atomic F adsorbed on bare θ-TaN(0001), ending in Ta (coverage of 1.12 nm⁻²) was studied in RPBE (remark: the surface is metastable, as it has a lower form), where its shortest interfacial F-Ta bond, adsorbate F to substrate Ta equals 2.23 angstrom. Within r2SCAN with semicore states, an O atom (bonded to 2 Ga and 1 Zn at 1.84 to 1.99 Å) in amorphous indium gallium zinc oxide with an atomic ratio of In:Ga:Zn = 1:3:2 (non-defective cell, melt-quench realization 7) (remark: such values missed their lab check; a learned potential made the glass) is found to have a ¹⁷O quadrupole coupling constant (C_Q) of 5.47 MHz. An O atom (bonded to 3 In and 1 Zn; 2.79 Å from the defect) at interstitial H (charge +1; as a hydroxyl; nearest metals Zn at 2.4 Å, In at 2.6 Å, Zn at 2.6 Å, Ga at 2.7 Å and In at 2.8 Å) in amorphous indium gallium zinc oxide with an atomic ratio of In:Ga:Zn = 2:1:1 was studied in r2SCAN (remark: such values missed their lab check; a learned potential made the glass; includes a lasting rearrangement of the glass), where its ¹⁷O quadrupole coupling constant (C_Q) equals 1.52 MHz and its η_Q equals 0.82. O interstitial near the amorphous HfO2/amorphous InGaZn4O7 interface (1.2 Å from interface 1 in a-HfO2, bonded to 2 O for q = +2 and to 2 Hf + 1 Zn for q = -2) was studied in HSE06 (remark: one site in one model; a metastable level; the glass itself may hold the carrier; includes a wider rearrangement of the stack; the defect moves or rebonds away from this site; this method missed its lab check), where its thermodynamic transition level ε(-1/-2) relative to the valence band maximum of amorphous InGaZn4O7 equals 1.71 eV, its CTL (-1/-2) depth below the a-InGaZn4O7 CBM equals 0.77 eV, its thermodynamic transition level ε(-1/-2) relative to the valence band maximum of amorphous HfO2 equals 1.45 eV and its CTL (-1/-2) depth below the a-HfO2 CBM equals 4.11 eV. the gas-phase oxidative addition of H2 to Pt(CH2CHCH2)2 to form PtH2(CH2CHCH2)2 was studied in transition-state theory with Eckart tunneling on PW6B95-D3(BJ)//ωB97X-D3(BJ) (remark: the same calculation in ωB97M-V missed its lab check on rates; may be far slower at low pressure), where its log10 of the high-pressure-limit rate constant (cm³ molecule⁻¹ s⁻¹) at 100 °C equals -24.5, its log10 of the high-pressure-limit rate constant (cm³ molecule⁻¹ s⁻¹) at 200 °C equals -21.8, its log10 of the high-pressure-limit rate constant (cm³ molecule⁻¹ s⁻¹) at 300 °C equals -20.0 and its log10 of the high-pressure-limit rate constant (cm³ molecule⁻¹ s⁻¹) at 400 °C equals -18.8. An O atom (bonded to 2 In, 1 Ga and 1 Zn; 2.53 Å from the defect) at an O vacancy holding two H (charge +2; as one H on metal and a hydroxyl; the missing O was bonded to 1 In and 3 Zn; nearest metals In at 2.0 Å, Zn at 2.1 Å, Zn at 2.3 Å, Zn at 2.8 Å and Zn at 3.1 Å) in amorphous indium gallium zinc oxide with an atomic ratio of In:Ga:Zn = 3:1:1 was studied in HSE06 on r2SCAN geometries (remark: such values missed their lab check; a learned potential made the glass), where its ¹⁷O quadrupole coupling constant (C_Q) equals 2.83 MHz. Within ωB97M-V//ωB97X-D3(BJ), the reactant complex of the gas-phase ligand exchange NbI5 + SiH3N(CH3)2 → Nb(N(CH3)2)I4 + SiH3I (singlet) (remark: not checked against measurements) is found to have a relative enthalpy ΔH at 298 K (isolated reactants taken as zero) of -47.7 kJ/mol. The reaction SiMe3Cl → SiMe3* + Cl* (SiMe3Cl = chlorotrimethylsilane) on amorphous Al2O3 with 7.2 OH per nm² (1.11 nm² cell) was studied in r2SCAN+rVV10 (remark: one patch of a glass that a learned potential made; the slab has a lower form), where its d_TS(Si–O) of the bond formed in the reaction equals 2.13 angstrom, its d_TS(Cl–Al) of the bond formed in the reaction equals 2.72 angstrom, its Si–Cl separation at the saddle point for the bond that breaks equals 2.33 angstrom and its minimum possible magnitude of the transition state's imaginary frequency equals 108 cm⁻¹. the V_O-2H complex in a-InGaZnO with In:Ga:Zn = 10:1:1 (7 sampled electron trap sites, E_F at the CBM) was studied in HISS (remark: a learned potential made the glass; not checked against measurements), where its fraction of sites for which q = +2 is the stable charge state equals 100 %. Within transition-state theory on optB88-vdW//r2SCAN+rVV10, the reaction Ru(EtCp)2 → C14H17Ru* + H* (by C-H scission; Ru(EtCp)2 = bis(ethylcyclopentadienyl)ruthenium) at a full inhibitor layer of ethanol (bound by EtOH → C2H5O* + ½ H2; 6.7 per nm²), less one molecule per cell, on clean W(110) (supercell area 1.48 nm², p_gas = 10 Pa) (remark: not checked against measurements; assumes that the H is carried off; the reference layer relaxed to a lower form; with estimated vibrations) is found to have a log10 of the net rate per site in s⁻¹ at 150 °C, for this reaction in the absence of competing ones of -9.6, a log10 of the net rate per site in s⁻¹ at 250 °C, for this reaction in the absence of competing ones of -8.1 and a log10 of the net rate per site in s⁻¹ at 350 °C, for this reaction in the absence of competing ones of -7.1. Within HSE06 on r2SCAN geometries, an In atom (neighbours O at 2.02, 2.03, 2.11, 2.36 and 2.51 Å; nearest metal Ga at 3.18 Å; 2.6 Å from the defect) at an O vacancy (charge +1; the missing O was bonded to 1 In and 2 Ga; nearest metals Ga at 2.1 Å, Ga at 2.5 Å, In at 2.6 Å, In at 3.3 Å and Ga at 3.3 Å) in amorphous In-Ga oxide (In:Ga = 2:1) (remark: not checked against measurements; a learned potential made the glass; it may ionize in a larger cell; this method's Ga and In couplings were 30 to 70% too small in two measured radicals; the isotropic part lacks core polarization; this form is never the stable one in HSE06) is found to have a ¹¹⁵In hyperfine tensor average (A_xx + A_yy + A_zz)/3 of 193 MHz, a principal value of A(¹¹⁵In) with the smallest magnitude of 190 MHz, a principal ¹¹⁵In hyperfine coupling constant of intermediate magnitude of 191 MHz and a ¹¹⁵In A-tensor principal value (largest by absolute value) of 198 MHz. Within PBEsol ΔSCF on r2SCAN+rVV10 geometries, a surface Ti atom (bonded to H and 8 Si, and to Si of the adsorbate; 0.1 Å above the adsorbate-free surface's top heavy atom; one of 3 alike) beside intact adsorbed Si2H6 on clean (001) face of TiSi2 in the C54 structure (surface coverage 0.64 nm⁻²) (remark: its lab check passed, but had no case like this; the thin slab distorts; the surface is metastable, as it has a lower form; partly dissociated, with a bond stretched by over 18%; at best metastable, as a reacted form is lower) is found to have a Ti 2p3/2 core-level shift with respect to the substrate line of 0.48 eV. ZrO2:(Gd,Nb) in the polar Pca2₁ phase, on 6.25% and 6.25% of cation sites respectively (cell relaxed to zero stress, single Zr28Gd2Nb2O64 SQS, all units switched together through Pbcm, oxygen penetrating the cation planes) was studied in HSE06 on r2SCAN+rVV10 geometries (remark: not checked against measurements), where its ferroelectric switching energy barrier equals 152.3 meV per formula unit. Within r2SCAN+rVV10, a 3-atom Sb cluster on monolayer WS2 (unreacted with the surface) (remark: this method missed its lab check; a much lower form may have been missed; the heaped form may be barely stable, or a saddle) is found to have an energy of the heaped or upright form less the flat-lying form of 1.33 eV. The reaction Ir* + 2 Hacac(g) → Ir(acac)2(g) + H2(g) at the added Ir atom (originally bonded to 3 Ir) on Ir(111) (one adatom) (simulation cell with a 1.59 nm² cross-section parallel to the surface) was studied in r2SCAN+rVV10 (remark: not checked against measurements), where its overall ΔE per removed atom equals 0.61 eV. A substitutional Sb impurity at the As site in ZB GaAs (neutral, defect concentration 1 × 10²⁰ cm⁻³) was studied in HSE06 (partly with r2SCAN force constants) + T-matrix and Boltzmann transport (remark: the same calculation in r2SCAN missed its lab check), where its average defect scattering rate of 0.5 THz phonons from the force-constant difference alone equals 0.0010 ns⁻¹, its average defect scattering rate of 1 THz phonons from the force-constant difference alone equals 0.022 ns⁻¹, its average defect scattering rate of 1.5 THz phonons from the force-constant difference alone equals 0.23 ns⁻¹, its average defect scattering rate of 2 THz phonons from the force-constant difference alone equals 3.2 ns⁻¹, its average defect scattering rate of 3 THz phonons from the force-constant difference alone equals 5.9 ns⁻¹ and its average defect scattering rate of 4 THz phonons from the force-constant difference alone equals 0.30 ns⁻¹. the reaction Zn(Me-amd)* → Zn* + Me-amd* on Cu(111) (Me-amd: N,N'-dimethylacetamidinate) was studied in RPBE//rev-vdW-DF2 (remark: the saddle has no imaginary mode on a rigid slab), where its activation energy (E_a) relative to the adsorbed reactant state equals 0.39 eV. Within r2SCAN + harmonic transition-state theory, an O vacancy near the interface of amorphous Al2O3 on amorphous In3GaZn2O8 (2.1 Å into the amorphous Al2O3 from interface 2, total charge +2, reaction: H in the O vacancy + H on a nearby anion → the vacancy + H2) (remark: one path at one site in one model; the reactants have a lower arrangement; only H's modes are counted; no tunnelling; not checked against measurements) is found to have a k_H/k_D for the forward reaction at 125 °C of 2.2 and a k_H/k_D for the forward reaction at 400 °C of 1.8. Within r2SCAN+rVV10, the removal of one surface atom as NiBr2(g) on originally adsorbate-free NiSi(010) (space group setting Pnma, shortest cell edge b) after an uptake of 3.5 Br atoms/nm² (simulation cell with a 1.13 nm² cross-section parallel to the surface) (remark: not checked against measurements; a rebuilt layer, which a real surface needn't reach; an upper bound; the starting surface has a lower form) is found to have a lowest removal energy found among the sites, with any ligands supplied by the surface of 4.62 eV. Within r2SCAN, monoclinic (P21/c) ZrO2 with Sm on 18.8% of the cation sites and compensating vacancies on 4.69% of the O sites (stress-free, one quasi-random Zr26Sm6O61 cell) (remark: not checked against measurements) is found to have a short lattice constant of the pseudocubic cell of 5.245 angstrom, an intermediate-length cell edge in the pseudocubic setting of 5.263 angstrom and a pseudocubic long-axis length of 5.384 angstrom. an O vacancy near the interface of amorphous Al2O3 on amorphous SiO2 (4.5 Å into the amorphous SiO2 from interface 2, at a site bonded to 2 Si, Fermi level at the VBM of amorphous Al2O3, against O2 molecules) was studied in r2SCAN (remark: one site in one model; not converged with the cell's size; not checked against measurements), where its E_form(q = +2) equals 1.42 eV. the gas-phase dissociation TaCl5(NCMe) → TaCl5 + MeCN (NCMe: acetonitrile) was studied in PBE0-D3(BJ)//ωB97X-D3(BJ) (remark: not checked against measurements), where its bond dissociation energy D_0 equals 0.86 eV. the aqueous cleavage of the Si-H bond of Si(SiH3)3-H (a cluster model of silicon) by HF with H3O⁺ (with 3 extra waters treated explicitly, 1 mol L⁻¹ preassembled etchant, direct pathway involving no adduct) was studied in ωB97M-V/SMD//B3LYP-D4 (remark: this method missed its lab check; the change with temperature is unreliable), where its overall free-energy barrier ΔG‡ (80 °C, largest climb from the reactants or any earlier minimum) equals 123.8 kJ/mol and its log10 of the Eyring rate constant per bond (s⁻¹) at 80 °C and 1 M preassociated etchant equals -5.4. The reaction MoOCl4 → MoOCl3* + Cl* at a full inhibitor layer of acetylacetone (enol) (bound by Hacac → C5H7O2* + ½ H2; 3.3 per nm²) on clean Mo(110) (supercell area 1.54 nm², p_gas = 10 Pa) was studied in transition-state theory on optB88-vdW//r2SCAN+rVV10 (remark: not checked against measurements; a product has no bond to the surface, and might desorb; an unconfirmed saddle; each molecule is taken to wait as the bound ion; with estimated vibrations), where its log10 of the rate constant of the reverse reaction in s⁻¹ at 400 °C equals 8.2. the gas-phase protolysis Pt(MeCp)(CH3)3 + HCl → Pt(MeCp)(CH3)2Cl + CH4 was studied in PBE0-D3(BJ)//ωB97X-D3(BJ) (remark: the same calculation in ωB97M-V missed its lab check on activation energies), where its singlet TS enthalpy at 298 K with respect to the isolated reactants (step 1 of 2) equals 95.1 kJ/mol. A Ga vacancy in wurtzite GaN (total magnetic moment 0 μB for q = +1 and 1 μB for q = 0, metastable configuration at q = 0) was studied in r2SCAN (remark: the spin is unsure; may be a broken-symmetry spin state; such values missed their lab check), where its luminescence band width at 0 K for capture of an electron by the defect with charge +1 equals 0.31 eV. Within binary-encounter-Bethe (BEB) theory on Hartree-Fock orbitals with an ωB97M-V threshold, gaseous InMe(OSiMe3) (name: methyl(trimethylsiloxo)indium) (remark: not checked against measurements) is found to have a peak total electron-impact ionisation cross-section of 20.2 Å² and an incident electron energy at maximum ionization cross section of 75 eV. Within transition-state theory on ωB97M-V//r2SCAN+rVV10, the reaction O-H* + Hf(NMe2)4 → O-Hf(NMe2)3* + HNMe2 (Hf(NMe2)4 = tetrakis(dimethylamido)hafnium) at a full inhibitor layer of acetic acid (bound by AcOH + OH* → C2H3O2* + H2O; 3.4 per nm²), less one molecule per cell, on amorphous SiO2 with 4.1 OH per nm² (1.45 nm² cell, gas at 10 Pa) (remark: not checked against measurements; from a constrained structure, not a true saddle; one patch of a glass that a learned potential made; the slab has a lower form; with estimated vibrations) is found to have a log10 of the net rate per site in s⁻¹ at 150 °C, for this reaction in the absence of competing ones of 3.8, a log10 of the net rate per site in s⁻¹ at 250 °C, for this reaction in the absence of competing ones of 2.2 and a log10 of the net rate per site in s⁻¹ at 350 °C, for this reaction in the absence of competing ones of 1.0. Within B3LYP-D4/C-PCM, the second intermediate in the aqueous cleavage of the Si-O bond of Si(OH)3-OB(OH)3⁻ (a cluster model of borosilicate glass) by H3PO4 (3 further explicit waters, etchant at 1 mol/L, associative path; at this point: adduct) is found to have a length of the Si–O bond to the leaving group of 1.915 angstrom. Within transition-state theory on r2SCAN+rVV10, tetrakis(dimethylamido)hafnium adsorbed on a full inhibitor layer of chlorotrimethylsilane (bound by SiMe3Cl + H* → SiC3H9* + HCl; 2.5 per nm²) on amorphous HfO2 surface bearing 6.7 OH groups per nm² (cell footprint 1.19 nm²) (remark: not checked against measurements; one patch of a glass that a learned potential made; with estimated vibrations) is found to have an activation energy for molecular desorption from the Arrhenius equation at 250 °C of 0.79 eV, a log10 of the prefactor of molecular desorption in s⁻¹ at 250 °C of 19.1, a log10 of the rate coefficient for molecular desorption in s⁻¹ at 150 °C of 9.6, a log10 of the rate coefficient for molecular desorption in s⁻¹ at 250 °C of 11.4 and a log10 of the rate coefficient for molecular desorption in s⁻¹ at 350 °C of 12.7. the Pd-In compound Pd3In [Pm-3m, #221] was studied in RPBE (remark: not checked against measurements), where its G/A (ballistic) across (001) equals 0.707 ×10¹⁵ S/m², its G/A (ballistic) across (110) equals 0.728 ×10¹⁵ S/m², its G/A (ballistic) across (111) equals 0.730 ×10¹⁵ S/m² and its ballistic conductance per area, mean over all planes equals 0.721 ×10¹⁵ S/m². the reaction cyclo[CH(SiH)CHCHCHCH]* → (Cp)* + SiH* on Co/Si-terminated CoSi(100) was studied in harmonic transition-state theory on optB88-vdW//rev-vdW-DF2 (remark: the same calculation in rev-vdW-DF2 missed its lab check on barriers), where its log10 of the forward rate coefficient in s⁻¹ at 200 °C equals 6.7, its log10 of the forward rate coefficient in s⁻¹ at 300 °C equals 8.0, its log10 of the forward rate coefficient in s⁻¹ at 400 °C equals 8.9 and its 300 °C reverse rate constant per site at unit coverages, log10(k/s⁻¹) equals 8.4.